interstitial hydrogen in low-density amorphous InGaZnO<sub>4</sub> (5.53 g/cm³), charge 0, with H bonded to Zn at 1.78 Å, Zn at 1.80 Å, and 2.46 Å from the nearest O by r2SCAN meta-GGA (remark: a learned potential made the glass) => Bader charge of H -0.21 e